Computed values

Calculations on a surface Al atom (bonded to 6 Ni and 2 Al, and to N of the adsorbate; 0.4 Å above the adsorbate-free surface's top heavy atom; one of 2 alike) beside intact adsorbed Hf(NMe2)4 on clean NiAl(110) slab (coverage 1.08 × 10¹⁴ cm⁻²) with r2SCAN on r2SCAN+rVV10 geometries yield a ground-state Bader charge of Al of 1.81 e and a Bader atomic charge q(Al) in the core-hole final state, hole charge counted of 0.49 e. Calculations on a surface Al atom (bonded to 5 O, and to N of the adsorbate; 1.9 Å below the adsorbate-free surface's top heavy atom) beside intact adsorbed tBuNH2 on amorphous Al2O3 with 7.2 OH per nm² (coverage 0.90 per nm²) with r2SCAN on r2SCAN+rVV10 geometries (remark: one small patch, and a learned potential made the glass; the surface is metastable, as it has a lower form) yield a ground-state Bader charge of Al of 2.51 e and a Bader atomic charge q(Al) in the core-hole final state, hole charge counted of 2.92 e. Calculations on an extra Al atom in amorphous Si4O5N2 (charge +1, mean over cells) with r2SCAN meta-GGA (remark: a learned potential made the glass) yield a Bader charge on the aluminum (Al) atom at the migration transition state of 1.82 e, a net spin moment at the migration saddle point of 0 μ_B, a first-neighbor distance of Al at the saddle point for migration of 1.91 Å and a strain energy of the glass at the transition state of migration of 6.40 eV. Calculations on an Al atom (in C5H14AlO; bonded to O and 2 C, and to O of the surface) of reacted AlMe2(OiPr) (turned into C5H14AlO (with H from the slab, on O)) on TiN(111) covered by 2/3 ML O + 1/3 ML OH, both on the N sites that continue the bulk lattice (coverage 1.08 × 10¹⁴ cm⁻²) with r2SCAN on r2SCAN+rVV10 geometries (remark: an idealized termination; other products may be lower) yield a ground-state Bader charge of Al of 2.38 e. With r2SCAN meta-GGA, we obtain for an aluminum interstitial in wurtzite AlN (P63mc) (charge +1, atom: Al with 4 N at 1.84 to 1.97 Å and 1 Al at 2.49 Å, bonded to the defect's own Al) a ground-state Bader charge of Al of 2.39 e and a shift in the QTAIM atomic charge of Al from its value in the defect-free crystal of -0.01 e. Calculations on an Al atom (bonded to 3 Cl, and to N of the surface) of intact adsorbed AlCl3 on amorphous Si3N4 with areal densities of 4.3 × 10¹⁴ NH2/cm² and 4.3 × 10¹⁴ NH/cm² (coverage 0.86 × 10¹⁴ cm⁻²) with r2SCAN on r2SCAN+rVV10 geometries (remark: one small patch, and a learned potential made the glass; the surface is metastable, as it has a lower form) yield a ground-state Bader charge of Al of 2.40 e, a Bader atomic charge q(Al) in the core-hole final state, hole charge counted of 2.60 e and a Bader electrons gained by the adsorbate upon core-hole creation (overestimates the charge transfer) of 0.22. Calculations on an Al atom (bonded to F and 2 C) of gaseous fluorodimethylaluminium (AlMe2F) (free molecule) with r2SCAN on r2SCAN+rVV10 geometries yield a ground-state Bader charge of Al of 2.31 e and a Bader atomic charge q(Al) in the core-hole final state, hole charge counted of 2.47 e. With r2SCAN+rVV10, we obtain for one Al atom on free-standing monolayer 1H-WS2 with a vacancy of one W and three of its S neighbours (cut from the upper face) (where it lands from below) a net Bader charge of Al of 1.11 e, an atomic moment of aluminum by Hirshfeld analysis of 0.47 μ_B, a net spin magnetization of 1 μ_B, a r_min(Al–S) of 2.34 Å and a r_min(Al–W) of 2.99 Å. Calculations on a surface Al atom (bonded to 7 Al, and to Cl and Mo of the adsorbate; 0.3 Å above the adsorbate-free surface's top heavy atom) beside the adsorbed product of the step MoCl5 → MoCl4* + Cl* on bare Al(111) (coverage 0.91 per nm²) with r2SCAN on r2SCAN+rVV10 geometries (remark: the product may have lower forms) yield a ground-state Bader charge of Al of 0.75 e and a Bader atomic charge q(Al) in the core-hole final state, hole charge counted of -0.46 e. With r2SCAN on r2SCAN+rVV10 geometries, we obtain for an Al atom (bonded to 2 C, and to 3 Ir of the surface) of intact adsorbed AlEt3 on clean Ir(111) surface (coverage 0.98 × 10¹⁴ cm⁻²) (remark: partly dissociated, with a bond stretched by over 18%) a ground-state Bader charge of Al of 2.20 e, a Bader atomic charge q(Al) in the core-hole final state, hole charge counted of 1.68 e and a Bader electrons gained by the adsorbate upon core-hole creation (overestimates the charge transfer) of 1.25. With r2SCAN meta-GGA, we obtain for a pair made of an aluminum-for-hafnium substitution and a vacancy on the oxygen sublattice in monoclinic HfO2 (P21/c) (charge -1, on the O site with 4 Hf at 2.14 to 2.25 Å, atom: Al with 5 O at 1.85 to 2.05 Å, part of the defect) (remark: the vacancy's electrons may be shared out unevenly) a ground-state Bader charge of Al of 2.48 e. With r2SCAN on r2SCAN+rVV10 geometries, we obtain for a surface Al atom (bonded to 6 Ru and Al, and to F of the adsorbate; 0.1 Å above the adsorbate-free surface's top heavy atom) beside reacted WF6 (split into F4W (on Al and Ru) and 2 × F (on Al and Ru)) on clean RuAl(110) slab (coverage 1.00 × 10¹⁴ cm⁻²) (remark: other products may be lower) a ground-state Bader charge of Al of 1.94 e and a Bader atomic charge q(Al) in the core-hole final state, hole charge counted of 0.68 e. Calculations on an Al atom (bonded to 4 O at 1.75 to 1.81 Å; 5.4 Å into the amorphous Al2O3 from the electrode's outer plane) in a stack of Pt(111)/amorphous Al2O3/Pt(111) stack with r2SCAN meta-GGA (remark: one small model of the interface) yield a ground-state Bader charge of Al of 2.58 e and a number of screening electrons drawn onto the core-hole atom in states within roughly 1 eV of the Fermi energy of 0.00. Calculations on an additional aluminum atom in the amorphous ZrSiO4 matrix (charge state q = +1, arithmetic mean over cells) with r2SCAN meta-GGA (remark: a learned potential made the glass; charge or spin leaves the guest in some cells) yield an Al Bader charge, initial configuration of migration of 2.59 e, a N↑ − N↓ in the initial state of migration of 0 μ_B, a nearest-neighbour distance of Al in the initial state of migration of 1.73 Å and a strain energy of the glass in the initial state of migration of 8.69 eV. Calculations on Al_Rh at the (111) intrinsic stacking fault in Rh (Fm-3m) with r2SCAN meta-GGA yield an aluminum Bader net charge at the nearest site to the fault plane of 2.12 e, a dNN(Al), site closest to fault plane of 2.669 Å, a Q_Bader(Al), far from the fault of 2.12 e, a distance between Al and its closest neighboring atom, far from the fault of 2.673 Å and a ΔV_rel at a site remote from the fault plane of -0.2 Å3.